Task: estimate the AMSET without the carriers' screening of phonons (r2SCAN's bands fitted to HSE06's, with spin-orbit coupling) result for Cd2MgTe3 [Cc, No. 9].
Answer: fraction of hole scattering due to polar phonons in the pure crystal at 900 K 93 %, thermoelectric power factor (PF) anisotropy ratio, best/worst axis, with hole doping optimized for the best axis (AMSET, T = 900 K) 1.2, maximum p-type power factor along the best axis at 900 K from AMSET 11.8 μW/(cm K²), σ (p = 10¹⁹ cm⁻³, 900 K, AMSET) 15 S/cm and hole drift mobility μ computed using AMSET at a carrier density of 10¹⁹ cm⁻³ and 900 K 9 cm² V⁻¹ s⁻¹

Q: What does AMSET without the carriers' screening of phonons (r2SCAN's bands fitted to HSE06's, with spin-orbit coupling) give for CaGeSe2 [Pm, No. 6]?
A: The fraction of hole scattering due to polar phonons in the pure crystal at 900 K is 91 %, the thermoelectric power factor (PF) anisotropy ratio, best/worst axis, with hole doping optimized for the best axis (AMSET, T = 900 K) is 3.6, the maximum p-type power factor along the best axis at 900 K from AMSET is 24.0 μW/(cm K²), the σ (p = 10¹⁹ cm⁻³, 900 K, AMSET) is 27 S/cm and the hole drift mobility μ computed using AMSET at a carrier density of 10¹⁹ cm⁻³ and 900 K is 17 cm² V⁻¹ s⁻¹.

Task: estimate the AMSET without the carriers' screening of phonons (r2SCAN's bands fitted to HSE06's, with spin-orbit coupling) result for SnZrO3 [R-3, No. 148].
Answer: fraction of hole scattering due to polar phonons in the pure crystal at 900 K 97 %, thermoelectric power factor (PF) anisotropy ratio, best/worst axis, with hole doping optimized for the best axis (AMSET, T = 900 K) 2.2, maximum p-type power factor along the best axis at 900 K from AMSET 2.9 μW/(cm K²), σ (p = 10¹⁹ cm⁻³, 900 K, AMSET) 10 S/cm and hole drift mobility μ computed using AMSET at a carrier density of 10¹⁹ cm⁻³ and 900 K 6 cm² V⁻¹ s⁻¹

Q: What does AMSET without the carriers' screening of phonons (r2SCAN's bands fitted to HSE06's, with spin-orbit coupling) give for scheelite-type BaWO4 [I41/a]?
A: The fraction of hole scattering due to polar phonons in the pure crystal at 900 K is 99 %, the thermoelectric power factor (PF) anisotropy ratio, best/worst axis, with hole doping optimized for the best axis (AMSET, T = 900 K) is 1.6, the maximum p-type power factor along the best axis at 900 K from AMSET is 1.4 μW/(cm K²), the σ (p = 10¹⁹ cm⁻³, 900 K, AMSET) is 0.00 S/cm and the hole drift mobility μ computed using AMSET at a carrier density of 10¹⁹ cm⁻³ and 900 K is 0.0 cm² V⁻¹ s⁻¹.

Task: estimate the AMSET without the carriers' screening of phonons (r2SCAN's bands fitted to HSE06's, with spin-orbit coupling) result for Zn2TeSe [I-42d].
Answer: fraction of hole scattering due to polar phonons in the pure crystal at 900 K 93 %, thermoelectric power factor (PF) anisotropy ratio, best/worst axis, with hole doping optimized for the best axis (AMSET, T = 900 K) 1.1, maximum p-type power factor along the best axis at 900 K from AMSET 16.4 μW/(cm K²), σ (p = 10¹⁹ cm⁻³, 900 K, AMSET) 18 S/cm and hole drift mobility μ computed using AMSET at a carrier density of 10¹⁹ cm⁻³ and 900 K 11 cm² V⁻¹ s⁻¹

Q: What does AMSET without the carriers' screening of phonons (r2SCAN's bands fitted to HSE06's, with spin-orbit coupling) give for SnCsSe3 [P-1, No. 2]?
A: The fraction of hole scattering due to polar phonons in the pure crystal at 900 K is 95 %, the thermoelectric power factor (PF) anisotropy ratio, best/worst axis, with hole doping optimized for the best axis (AMSET, T = 900 K) is 3.2, the maximum p-type power factor along the best axis at 900 K from AMSET is 2.7 μW/(cm K²), the σ (p = 10¹⁹ cm⁻³, 900 K, AMSET) is 1 S/cm and the hole drift mobility μ computed using AMSET at a carrier density of 10¹⁹ cm⁻³ and 900 K is 0.0 cm² V⁻¹ s⁻¹.

Q: What does AMSET without the carriers' screening of phonons (r2SCAN's bands fitted to HSE06's, with spin-orbit coupling) give for PbBrCl [Pnma, No. 62]?
A: The fraction of hole scattering due to polar phonons in the pure crystal at 900 K is 99 %, the thermoelectric power factor (PF) anisotropy ratio, best/worst axis, with hole doping optimized for the best axis (AMSET, T = 900 K) is 2.6, the maximum p-type power factor along the best axis at 900 K from AMSET is 1.9 μW/(cm K²), the σ (p = 10¹⁹ cm⁻³, 900 K, AMSET) is 1 S/cm and the hole drift mobility μ computed using AMSET at a carrier density of 10¹⁹ cm⁻³ and 900 K is 0.0 cm² V⁻¹ s⁻¹.

Q: What does AMSET without the carriers' screening of phonons (r2SCAN's bands fitted to HSE06's, with spin-orbit coupling) give for chalcopyrite ZnSiP2 [I-42d]?
A: The fraction of hole scattering due to polar phonons in the pure crystal at 900 K is 86 %, the thermoelectric power factor (PF) anisotropy ratio, best/worst axis, with hole doping optimized for the best axis (AMSET, T = 900 K) is 1.0, the maximum p-type power factor along the best axis at 900 K from AMSET is 58.6 μW/(cm K²), the σ (p = 10¹⁹ cm⁻³, 900 K, AMSET) is 47 S/cm and the hole drift mobility μ computed using AMSET at a carrier density of 10¹⁹ cm⁻³ and 900 K is 30 cm² V⁻¹ s⁻¹.

Q: What does AMSET without the carriers' screening of phonons (r2SCAN's bands fitted to HSE06's, with spin-orbit coupling) give for ilmenite SnTiO3?
A: The fraction of hole scattering due to polar phonons in the pure crystal at 900 K is 95 %, the thermoelectric power factor (PF) anisotropy ratio, best/worst axis, with hole doping optimized for the best axis (AMSET, T = 900 K) is 2.4, the maximum p-type power factor along the best axis at 900 K from AMSET is 3.8 μW/(cm K²), the σ (p = 10¹⁹ cm⁻³, 900 K, AMSET) is 20 S/cm and the hole drift mobility μ computed using AMSET at a carrier density of 10¹⁹ cm⁻³ and 900 K is 12 cm² V⁻¹ s⁻¹.

Q: What does AMSET without the carriers' screening of phonons (r2SCAN's bands fitted to HSE06's, with spin-orbit coupling) give for Ba2InO3F [P4/nmm]?
A: The fraction of hole scattering due to polar phonons in the pure crystal at 900 K is 99 %, the thermoelectric power factor (PF) anisotropy ratio, best/worst axis, with hole doping optimized for the best axis (AMSET, T = 900 K) is 1000, the maximum p-type power factor along the best axis at 900 K from AMSET is 3.2 μW/(cm K²), the σ (p = 10¹⁹ cm⁻³, 900 K, AMSET) is 3 S/cm and the hole drift mobility μ computed using AMSET at a carrier density of 10¹⁹ cm⁻³ and 900 K is 2 cm² V⁻¹ s⁻¹.

Q: What does AMSET without the carriers' screening of phonons (r2SCAN's bands fitted to HSE06's, with spin-orbit coupling) give for Al2CS [I-42d, No. 122]?
A: The fraction of hole scattering due to polar phonons in the pure crystal at 900 K is 90 %, the thermoelectric power factor (PF) anisotropy ratio, best/worst axis, with hole doping optimized for the best axis (AMSET, T = 900 K) is 1.1, the maximum p-type power factor along the best axis at 900 K from AMSET is 29.2 μW/(cm K²), the σ (p = 10¹⁹ cm⁻³, 900 K, AMSET) is 9 S/cm and the hole drift mobility μ computed using AMSET at a carrier density of 10¹⁹ cm⁻³ and 900 K is 5 cm² V⁻¹ s⁻¹.

Q: What does AMSET without the carriers' screening of phonons (r2SCAN's bands fitted to HSE06's, with spin-orbit coupling) give for Sc2GeI2 [R-3m, No. 166]?
A: The fraction of hole scattering due to polar phonons in the pure crystal at 900 K is 90 %, the thermoelectric power factor (PF) anisotropy ratio, best/worst axis, with hole doping optimized for the best axis (AMSET, T = 900 K) is 80.5, the maximum p-type power factor along the best axis at 900 K from AMSET is 15.1 μW/(cm K²), the σ (p = 10¹⁹ cm⁻³, 900 K, AMSET) is 161 S/cm and the hole drift mobility μ computed using AMSET at a carrier density of 10¹⁹ cm⁻³ and 900 K is 15 cm² V⁻¹ s⁻¹.

Q: What does AMSET without the carriers' screening of phonons (r2SCAN's bands fitted to HSE06's, with spin-orbit coupling) give for Be2HgSe3 [Cc, No. 9]?
A: The fraction of hole scattering due to polar phonons in the pure crystal at 900 K is 97 %, the thermoelectric power factor (PF) anisotropy ratio, best/worst axis, with hole doping optimized for the best axis (AMSET, T = 900 K) is 2.1, the maximum p-type power factor along the best axis at 900 K from AMSET is 10.7 μW/(cm K²), the σ (p = 10¹⁹ cm⁻³, 900 K, AMSET) is 8 S/cm and the hole drift mobility μ computed using AMSET at a carrier density of 10¹⁹ cm⁻³ and 900 K is 5 cm² V⁻¹ s⁻¹.

Task: estimate the AMSET without the carriers' screening of phonons (r2SCAN's bands fitted to HSE06's, with spin-orbit coupling) result for MgSiAsP [I2_12_12_1, No. 24].
Answer: fraction of hole scattering due to polar phonons in the pure crystal at 900 K 87 %, thermoelectric power factor (PF) anisotropy ratio, best/worst axis, with hole doping optimized for the best axis (AMSET, T = 900 K) 1.2, maximum p-type power factor along the best axis at 900 K from AMSET 19.5 μW/(cm K²), σ (p = 10¹⁹ cm⁻³, 900 K, AMSET) 18 S/cm and hole drift mobility μ computed using AMSET at a carrier density of 10¹⁹ cm⁻³ and 900 K 11 cm² V⁻¹ s⁻¹

Q: What does AMSET without the carriers' screening of phonons (r2SCAN's bands fitted to HSE06's, with spin-orbit coupling) give for SrTiN2 [P4/nmm]?
A: The fraction of hole scattering due to polar phonons in the pure crystal at 900 K is 96 %, the thermoelectric power factor (PF) anisotropy ratio, best/worst axis, with hole doping optimized for the best axis (AMSET, T = 900 K) is 5.2, the maximum p-type power factor along the best axis at 900 K from AMSET is 33.7 μW/(cm K²), the σ (p = 10¹⁹ cm⁻³, 900 K, AMSET) is 9 S/cm and the hole drift mobility μ computed using AMSET at a carrier density of 10¹⁹ cm⁻³ and 900 K is 6 cm² V⁻¹ s⁻¹.

Task: estimate the AMSET without the carriers' screening of phonons (r2SCAN's bands fitted to HSE06's, with spin-orbit coupling) result for Sn2BaS3 [P2_1/m, No. 11].
Answer: fraction of hole scattering due to polar phonons in the pure crystal at 900 K 99 %, thermoelectric power factor (PF) anisotropy ratio, best/worst axis, with hole doping optimized for the best axis (AMSET, T = 900 K) 2.5, maximum p-type power factor along the best axis at 900 K from AMSET 2.8 μW/(cm K²), σ (p = 10¹⁹ cm⁻³, 900 K, AMSET) 6 S/cm and hole drift mobility μ computed using AMSET at a carrier density of 10¹⁹ cm⁻³ and 900 K 4 cm² V⁻¹ s⁻¹